First-principles data

gas-phase reaction RuCl2(CO)3 → RuCl2(CO)2 + CO by optB88-vdW//PBE0-D3(BJ) (remark: not checked against measurements) => molar enthalpy of reaction at 298 K 138.2 kJ/mol
gas-phase reaction Ti(N(CH3)2)4 → Ti(N(CH3)2)3 + N(CH3)2 by ωB97M-V//PBE0-D3(BJ) (remark: not checked against measurements; unsure, as CCSD(T) disagrees) => molar enthalpy of reaction at 298 K 316.8 kJ/mol
the gas-phase reaction SiF3(OiPr) → SiF3(OH) + propene by CCSD(T)//PBE0-D3(BJ) (remark: not checked against measurements) => reaction enthalpy change, ΔH_rxn (298 K) 59.0 kJ/mol
the gas-phase reaction SiH3(NEtMe) → SiH2 + HNEtMe by CCSD(T)//PBE0-D3(BJ) (remark: not checked against measurements) => reaction enthalpy change, ΔH_rxn (298 K) 268.8 kJ/mol
gas-phase reaction CH3CH2NHCH3 → CH3NHCH2 + CH3 by RPBE//PBE0-D3(BJ) => molar enthalpy of reaction at 298 K 298.7 kJ/mol
reaction of HfCl4 with CH3OH to form Hf(CH3O)Cl3 and HCl in the gas phase by PW6B95-D3(BJ)//ωB97X-D3(BJ) (remark: the same calculation in ωB97M-V missed its lab check on transition metals' reaction enthalpies) => enthalpy change from reactants to products at 298 K -4.4 kJ/mol
the gas-phase reaction GeCp2 + H2O → GeCp(OH) + CpH by ωB97M(2)//PBE0-D3(BJ) (remark: not checked against measurements) => reaction enthalpy change, ΔH_rxn (298 K) 0.1 kJ/mol
gas-phase reaction TiCp(NMe2)3 + NH3 → TiCp(NH2)(NMe2)2 + HNMe2 by r2SCAN-D4//PBE0-D3(BJ) (remark: not checked against measurements) => reaction enthalpy change, ΔH_rxn (298 K) 2.8 kJ/mol
the gas-phase reaction SiF2(CH3)2 → C2H6 + SiF2 by r2SCAN-D4//PBE0-D3(BJ) (remark: not checked against measurements) => molar enthalpy of reaction at 298 K 231.6 kJ/mol
gas-phase reaction SiCl4 + H2S → SiCl3(SH) + HCl by ωB97M-V//PBE0-D3(BJ) (remark: not checked against measurements) => reaction enthalpy change, ΔH_rxn (298 K) 33.3 kJ/mol, Gibbs free energy of reaction at 298 K and 1 bar 29 kJ/mol, Gibbs free energy of reaction at 500 K and 1 bar 26 kJ/mol, Gibbs free energy of reaction at 700 K and 1 bar 23 kJ/mol
gas-phase reaction AlH2Cp → AlH + CpH by CCSD(T)//PBE0-D3(BJ) (remark: the same calculation in ωB97M-V missed its lab check) => molar enthalpy of reaction at 298 K 189.1 kJ/mol
the gas-phase reaction SiH2(NEt2)2 → SiH2(NHEt)(NEt2) + C2H4 by PBE0-D3(BJ) (remark: not checked against measurements) => reaction enthalpy change, ΔH_rxn (298 K) 87.0 kJ/mol, entropy of reaction, ΔS_rxn (T = 298 K, P = 1 bar) 167 J/(mol K)
the gas-phase reaction SeH(iPr) → SeH2 + propene by CCSD(T)//PBE0-D3(BJ) (remark: not checked against measurements) => reaction enthalpy change, ΔH_rxn (298 K) 81.3 kJ/mol
the gas-phase reaction CH3CH(CH3)NH2 → CH3CHCH3 + NH2 by ωB97M(2)//PBE0-D3(BJ) (remark: not checked against measurements) => molar enthalpy of reaction at 298 K 364.6 kJ/mol
gas-phase reaction NbH5 + H2O → NbH4(OH) + H2 by PBE0-D3(BJ) (remark: not checked against measurements) => reaction enthalpy change, ΔH_rxn (298 K) -185.6 kJ/mol, entropy of reaction, ΔS_rxn (T = 298 K, P = 1 bar) -35 J/(mol K)
gas-phase reaction Zn(dmap)2 + H2O → Zn(OH)(dmap) + Hdmap, dmap: 1-dimethylamino-2-propoxo by CCSD(T)//PBE0-D3(BJ) (remark: not checked against measurements) => reaction enthalpy change, ΔH_rxn (298 K) 62.0 kJ/mol